First-principles data

compound; space group; method; result
MnZnAl2; I-4m2; r2SCAN; "average Bader charge of Mn -0.39 e; average Bader charge of Zn -0.82 e; average Bader charge of Al 0.61 e"
Y-Pd-Ga compound YPd7Ga2; I4/mmm; r2SCAN; maximum ρλ over the transport axes 30.1 ×10⁻¹⁶ Ω m²
Cs3MnCl7 (cesium manganese chloride); P4/mbm; r2SCAN+U+rVV10; "Vzz(Mn) -1.27 ×10²¹ V/m²; EFG asymmetry parameter η at the Mn site 0.10; Mn quadrupolar coupling magnitude 10.2 MHz; max. NQR freq. (Mn) 3.04 MHz"
CsTlPuSe3; P21/m; r2SCAN+rVV10; "avg. Bader vol. (Cs) 38.1 Å³; avg. Bader vol. (Tl) 32.1 Å³; avg. Bader vol. (Pu) 20.6 Å³; avg. Bader vol. (Se) 35.5 Å³"
Mn-Ti-Sn compound Mn2TiSn; Fm-3m; r2SCAN; DOS(EF) (with SOC) 0.61 per eV per atom
Pb3TiO5 (lead titanium oxide); P21; r2SCAN; "hole eff. mass (6° from ab-plane normal) 1.4 m₀; effective mass of holes at 6° to the a-axis 1.7 m₀; b-axis hole mass mh,b 2.2 m₀"
Pd-Au compound PdAu; Pmma; r2SCAN; volume per atom 16.2 Å³/atom
Ca8ZnCo3Si8O28; P-4; r2SCAN+U shifted to the HSE06 gap; "refractive index extrapolated to infinite wavelength 1.69; ε_inf 2.85; optical constant n at 589 nm 1.71; static electronic birefringence 0.001; optical birefringence at 589 nm 0.000; Vd 54"
perovskite YbCoO3; -; r2SCAN+U; net spin moment 0.20 μB per atom
ordered Ge0.4375Si0.5625; P1; r2SCAN; "stiffness coefficient c24 0.0 GPa; stiffness coefficient c25 0.0 GPa; stiffness coefficient c26 0.0 GPa; stiffness coefficient c34 0.1 GPa; stiffness coefficient c35 0.0 GPa; stiffness coefficient c36 0.0 GPa"
Sr-Cu-Zn compound Sr3Cu8Zn3; Immm; r2SCAN; enthalpy of formation -0.09 eV/atom
Hf-Nb-Zn compound HfNbZn4; F-43m; r2SCAN; "L* value 76; CIELAB a* -1; CIELAB b* 4; CIELAB chroma C* 4"
Rh-Cu-Ga compound RhCuGa4; I41/amd; r2SCAN; "ε″ (interband, 0.5 eV) 81; ε″ (interband, 0.75 eV) 45; ε″ (interband, 1 eV) 39; ε″ (interband, 1.25 eV) 22; ε″ (interband, 1.5 eV) 13; ε″ (interband, 2 eV) 10"
Co2Te5; C2/c; r2SCAN; "Co 3d partial density of states at the Fermi level per eV per Co atom 0.43; Te 5s partial density of states at the Fermi level per eV per Te atom 0.022; Te 5p partial density of states at the Fermi level per eV per Te atom 0.29"
C14H15ClO2; P21; r2SCAN+rVV10; "Vzz(Cl) 34.7 ×10²¹ V/m²; EFG asymmetry parameter η at the Cl site 0.10; Cl quadrupolar coupling magnitude 68.6 MHz; max. NQR freq. (Cl) 34.3 MHz"
Ba4YPd3O12 (barium yttrium palladium oxide); R-3m; r2SCAN; enthalpy of formation -2.03 eV/atom